{"compound": "V3CdN2", "space_group": "#194", "method": "HSE06", "remark": "doubtful: it includes the strain energy of another functional's geometry", "formation energy [eV per atom]": -0.77}
{"compound": "ordered Cd0.2Mg0.8O", "space_group": "#139", "method": "LAK", "remark": "doubtful: it includes the strain energy of another functional's geometry", "formation energy [eV per atom]": -2.58}
{"compound": "VMoB2", "space_group": "#9", "method": "GAM", "remark": "doubtful: it includes the strain energy of another functional's geometry", "formation energy [eV per atom]": -0.92}
{"compound": "BePb3S4", "space_group": "#166", "method": "PBEsol", "formation energy [eV per atom]": -0.42}
{"compound": "K6Na6BiP3", "space_group": "#8", "method": "r2SCAN", "formation energy [eV per atom]": -0.42}
{"compound": "ordered NbPdGe0.5Si0.5", "space_group": "#26", "method": "PBEsol", "formation energy [eV per atom]": -0.67}
{"compound": "UMn4Al8", "space_group": "#139", "method": "MACE-MPA-0 (machine-learned potential)", "formation energy [eV per atom]": -0.28}
{"compound": "In2GaAs3", "space_group": "#115", "method": "LDA", "remark": "doubtful: it includes the strain energy of another functional's geometry", "formation energy [eV per atom]": -0.22}
{"compound": "PbSi4O9", "space_group": "#188", "method": "r2SCAN", "formation energy [eV per atom]": -2.78}
{"compound": "Na2NbVS4", "space_group": "#187", "method": "WC", "remark": "doubtful: it includes the strain energy of another functional's geometry", "formation energy [eV per atom]": -1.22}
{"compound": "Mg2SiO4 (magnesium orthosilicate)", "space_group": "#122", "measured": "Mg2SiO4 (forsterite, Pnma): formation enthalpy -2178 kJ/mol (298 K)", "method": "SevenNet-l3i5 (machine-learned potential)", "formation energy [eV per atom]": -2.77}
{"compound": "ordered Hf0.8Zr0.2S0.2Se1.8", "space_group": "#156", "method": "PET-OMat-S (machine-learned potential)", "remark": "doubtful: it includes the strain energy of another functional's geometry", "formation energy [eV per atom]": -1.36}